First-principles data

With HSE06, we obtain for Zn$_3$S$_2$Se [P$\bar{4}$m2, #115] a CBM effective mass of 0.17 m_e.
Calculations on Sr$_3$PbS$_4$ [P4/mmm, #123] (on the lattice of Sr3CaS4) with mBEEF yield a CBM effective mass of 0.24 m_e.
With r2SCAN, we obtain for MoO3-II [P21/m] (+1.5% shear strain between [100] and [010]) (remark: doubtful) a CBM effective mass of 1.08 m_e.
With EV93, we obtain for MgCd$_2$Te$_3$ [Cc, #9] (-0.5% uniaxial strain along [010]) a CBM effective mass of 0.15 m_e.
With r2SCAN, we obtain for Cu$_4$CdHgCl$_8$ [Amm2, #38] a CBM effective mass of 0.31 m_e.
With PBEsol, we obtain for BaSrLaTaO$_6$ [Cm, #8] (-3% uniaxial strain along [001]) a CBM effective mass of 0.81 m_e.
With r2SCAN+D3(BJ), we obtain for C$_{18}$H$_4$Cl$_4$Sb$_4$S$_4$ [P$\bar{1}$, #2] (remark: doubtful: the cells may differ in a second way, such as a distortion that only some of them made, so their differences needn't come from the stated change) a CBM effective mass of 1.47 m_e.
With r2SCAN+rVV10, we obtain for C$_{10}$H$_{10}$Br$_2$N$_2$Pd [C2/m, #12] (remark: doubtful) a CBM effective mass of 1.47 m_e.
Calculations on Al7NSb6 [I-4m2] with r2SCAN yield a CBM effective mass of 0.30 m_e.
As measured, unstrained SiC (zincblende, F-43m) has an electron mass of 0.31 m_e. Calculations on 3C-SiC [F$\bar{4}$3m, #216] (+1% biaxial strain in the (111) plane) with AM05 yield a CBM effective mass of 0.29 m_e.
Calculations on Na$_3$MnCl$_5$ [I4/mcm, #140] with HISS yield a CBM effective mass of 0.41 m_e.
With PBEsol, we obtain for SrLa2Te2F4 [I4/mmm] (+2% uniaxial strain along [001]) a CBM effective mass of 0.43 m_e.
With PBEsol+D3, we obtain for CsBe4As3 [P4/mmm] (+1.5% uniaxial strain along [001]) a CBM effective mass of 0.35 m_e.
Calculations on CaPb$_3$Ge$_2$O$_8$ [C2, #5] (+1% uniaxial strain along [010]) with PBEsol yield a CBM effective mass of 1.27 m_e.
Calculations on Mg4CdHgS6 [P2/m] with optB88-vdW yield a CBM effective mass of 0.27 m_e.
With PBEsol, we obtain for Cd3GeS3Te [Amm2] (-4.5% biaxial strain in the (001) plane) a CBM effective mass of 0.26 m_e.